First-principles data

Q: What does scalar-relativistic r²SCAN give for an isolated neutral Be–S atom pair (lowest-energy electronic state found)?
A: The HOMO energy at 0.7 Å is -5.98 eV, the HOMO energy at 0.8 Å is -5.83 eV, the HOMO energy at 0.9 Å is -5.82 eV, the HOMO energy at 1 Å is -5.91 eV, the HOMO energy at 1.1 Å is -6.22 eV and the HOMO energy at 1.2 Å is -6.64 eV.

Q: What does scalar-relativistic r²SCAN give for an isolated neutral C–In atom pair (lowest-energy electronic state found)?
A: The HOMO energy at 1.6 Å is -5.16 eV, the HOMO energy at 1.8 Å is -5.18 eV and the HOMO energy at 2 Å is -5.35 eV.

Q: What does scalar-relativistic r²SCAN give for an isolated neutral Mg–Al atom pair (lowest-energy electronic state found)?
A: The HOMO energy at 0.8 Å is -4.99 eV, the HOMO energy at 0.9 Å is -5.04 eV, the HOMO energy at 1 Å is -5.04 eV, the HOMO energy at 1.1 Å is -5.02 eV, the HOMO energy at 1.2 Å is -4.99 eV and the HOMO energy at 1.3 Å is -4.99 eV.

Q: What does scalar-relativistic r²SCAN give for an isolated neutral Au–Hg atom pair (lowest-energy electronic state found)?
A: The HOMO energy at 1 Å is -6.02 eV, the HOMO energy at 1.1 Å is -5.73 eV, the HOMO energy at 1.2 Å is -5.52 eV, the HOMO energy at 1.3 Å is -4.55 eV, the HOMO energy at 1.4 Å is -3.86 eV and the HOMO energy at 1.5 Å is -3.66 eV.

Task: estimate the scalar-relativistic r²SCAN result for an isolated neutral Ga–Ta atom pair (lowest-energy electronic state found).
Answer: HOMO energy at 0.35 Å -5.77 eV, HOMO energy at 0.4 Å -6.88 eV, HOMO energy at 0.45 Å -6.18 eV, HOMO energy at 0.5 Å -5.48 eV, HOMO energy at 0.6 Å -4.20 eV and HOMO energy at 0.7 Å -4.35 eV

Task: estimate the scalar-relativistic r²SCAN result for an isolated pair of neutral Mg and Bi atoms (lowest electronic state found).
Answer: HOMO energy at 0.25 Å -3.46 eV, HOMO energy at 0.3 Å -2.90 eV, HOMO energy at 0.35 Å -2.36 eV, HOMO energy at 0.4 Å -2.18 eV, HOMO energy at 0.45 Å -2.14 eV and HOMO energy at 0.5 Å -2.14 eV

Task: estimate the scalar-relativistic r²SCAN result for a system of two uncharged N atoms in free space (lowest-energy electronic state found).
Answer: HOMO energy at 0.05 Å -5.05 eV, HOMO energy at 0.07 Å -5.84 eV, HOMO energy at 0.1 Å -6.18 eV, HOMO energy at 0.125 Å -5.43 eV, HOMO energy at 0.15 Å -4.95 eV and HOMO energy at 0.2 Å -4.41 eV

Task: estimate the scalar-relativistic r²SCAN result for an isolated pair of neutral Hf and Re atoms (lowest electronic state found).
Answer: HOMO energy at 0.45 Å -3.27 eV, HOMO energy at 0.5 Å -2.94 eV, HOMO energy at 0.6 Å -1.75 eV, HOMO energy at 0.7 Å -1.84 eV, HOMO energy at 0.8 Å -2.38 eV and HOMO energy at 0.9 Å -2.63 eV

Q: What does scalar-relativistic r²SCAN give for an isolated neutral Ne–Cl atom pair (lowest-energy electronic state found)?
A: The HOMO energy at 2.6 Å is -8.36 eV and the HOMO energy at 2.8 Å is -8.40 eV.

Task: estimate the scalar-relativistic r²SCAN result for an isolated pair of neutral Pd and I atoms (lowest electronic state found).
Answer: HOMO energy at 0.35 Å -4.28 eV, HOMO energy at 0.4 Å -4.62 eV, HOMO energy at 0.45 Å -4.42 eV, HOMO energy at 0.5 Å -3.98 eV, HOMO energy at 0.6 Å -3.64 eV and HOMO energy at 0.7 Å -2.80 eV

Q: What does scalar-relativistic r²SCAN give for an isolated pair of neutral Pd and Pb atoms (lowest electronic state found)?
A: The HOMO energy at 1.5 Å is -4.11 eV, the HOMO energy at 1.6 Å is -3.94 eV, the HOMO energy at 1.8 Å is -4.26 eV, the HOMO energy at 2 Å is -4.34 eV, the HOMO energy at 2.2 Å is -4.32 eV and the HOMO energy at 2.4 Å is -4.25 eV.

Task: estimate the scalar-relativistic r²SCAN result for an isolated neutral As–Cs atom pair (lowest-energy electronic state found).
Answer: HOMO energy at 1.3 Å -4.24 eV, HOMO energy at 1.4 Å -4.26 eV, HOMO energy at 1.5 Å -4.26 eV, HOMO energy at 1.6 Å -4.23 eV, HOMO energy at 1.8 Å -4.13 eV and HOMO energy at 2 Å -3.98 eV

Q: What does scalar-relativistic r²SCAN give for an isolated neutral C–Xe atom pair (lowest-energy electronic state found)?
A: The HOMO energy at 1 Å is -4.21 eV, the HOMO energy at 1.1 Å is -4.72 eV, the HOMO energy at 1.2 Å is -4.87 eV, the HOMO energy at 1.3 Å is -4.87 eV, the HOMO energy at 1.4 Å is -4.89 eV and the HOMO energy at 1.5 Å is -4.91 eV.

Task: estimate the scalar-relativistic r²SCAN result for an isolated neutral He–Mg atom pair (lowest-energy electronic state found).
Answer: HOMO energy at 0.05 Å -4.94 eV, HOMO energy at 0.07 Å -4.87 eV, HOMO energy at 0.1 Å -4.69 eV, HOMO energy at 0.125 Å -4.55 eV, HOMO energy at 0.15 Å -4.45 eV and HOMO energy at 0.2 Å -4.34 eV

Q: What does scalar-relativistic r²SCAN give for an isolated neutral N–Si atom pair (lowest-energy electronic state found) (remark: the basis may hold a barely bound electron too tightly)?
A: The HOMO energy at 0.15 Å is -0.66 eV.

Task: estimate the scalar-relativistic r²SCAN result for an isolated neutral Ti–I atom pair (lowest-energy electronic state found).
Answer: HOMO energy at 0.6 Å -3.77 eV, HOMO energy at 0.7 Å -2.44 eV, HOMO energy at 0.8 Å -3.17 eV, HOMO energy at 0.9 Å -3.71 eV, HOMO energy at 1 Å -4.14 eV and HOMO energy at 1.1 Å -4.72 eV

Q: What does scalar-relativistic r²SCAN give for an isolated pair of neutral Al and Os atoms (lowest electronic state found)?
A: The HOMO energy at 0.6 Å is -4.92 eV, the HOMO energy at 0.7 Å is -4.63 eV, the HOMO energy at 0.8 Å is -4.32 eV, the HOMO energy at 0.9 Å is -4.19 eV, the HOMO energy at 1 Å is -4.19 eV and the HOMO energy at 1.1 Å is -4.27 eV.

Q: What does scalar-relativistic r²SCAN give for an isolated neutral I–Au atom pair (lowest-energy electronic state found)?
A: The HOMO energy at 0.4 Å is -4.24 eV, the HOMO energy at 0.45 Å is -3.40 eV, the HOMO energy at 0.5 Å is -3.19 eV, the HOMO energy at 0.6 Å is -4.04 eV, the HOMO energy at 0.7 Å is -3.10 eV and the HOMO energy at 0.8 Å is -1.73 eV.

Q: What does scalar-relativistic r²SCAN give for an isolated neutral Sc–Zn atom pair (lowest-energy electronic state found)?
A: The HOMO energy at 0.5 Å is -3.84 eV, the HOMO energy at 0.6 Å is -2.89 eV, the HOMO energy at 0.7 Å is -3.77 eV, the HOMO energy at 0.8 Å is -3.89 eV, the HOMO energy at 0.9 Å is -3.90 eV and the HOMO energy at 1 Å is -3.80 eV.

Task: estimate the scalar-relativistic r²SCAN result for an isolated neutral Na–Sr atom pair (lowest-energy electronic state found).
Answer: HOMO energy at 1.8 Å -2.50 eV, HOMO energy at 2 Å -2.55 eV, HOMO energy at 2.2 Å -2.51 eV, HOMO energy at 2.4 Å -2.41 eV, HOMO energy at 2.6 Å -2.74 eV and HOMO energy at 2.8 Å -2.73 eV

Task: estimate the scalar-relativistic r²SCAN result for an isolated pair of neutral Al and Mn atoms (lowest electronic state found).
Answer: HOMO energy at 0.45 Å -6.43 eV, HOMO energy at 0.5 Å -6.72 eV, HOMO energy at 0.6 Å -6.53 eV, HOMO energy at 0.7 Å -5.51 eV, HOMO energy at 0.8 Å -3.99 eV and HOMO energy at 0.9 Å -3.46 eV

Task: estimate the scalar-relativistic r²SCAN result for an isolated pair of neutral Se and Te atoms (lowest electronic state found).
Answer: HOMO energy at 2.2 Å -5.52 eV

Q: What does scalar-relativistic r²SCAN give for an isolated neutral F–Mo atom pair (lowest-energy electronic state found)?
A: The HOMO energy at 0.5 Å is -2.89 eV, the HOMO energy at 0.6 Å is -3.02 eV, the HOMO energy at 0.7 Å is -3.23 eV, the HOMO energy at 0.8 Å is -3.29 eV, the HOMO energy at 0.9 Å is -3.31 eV and the HOMO energy at 1 Å is -2.95 eV.

Q: What does scalar-relativistic r²SCAN give for an isolated neutral Cs–Pb atom pair (lowest-energy electronic state found)?
A: The HOMO energy at 0.9 Å is -2.72 eV, the HOMO energy at 1 Å is -2.45 eV, the HOMO energy at 1.1 Å is -2.74 eV, the HOMO energy at 1.2 Å is -2.93 eV, the HOMO energy at 1.3 Å is -3.02 eV and the HOMO energy at 1.4 Å is -3.05 eV.